{"formula": "BaRh6B4", "sg": "P6/mmm", "case": "no spin", "xc": "r²SCAN", "density [g/cm^3]": 8.38, "E_coh [eV per atom]": 5.83, "density of states at the Fermi level [per eV per atom]": 0.26}
{"formula": "LaScMoO6", "sg": "P2_12_12, orthorhombic", "xc": "r²SCAN+rVV10", "density [g/cm^3]": 5.35, "energy relative to competing phases [meV atom⁻¹]": 33, "E_coh [eV per atom]": 6.68}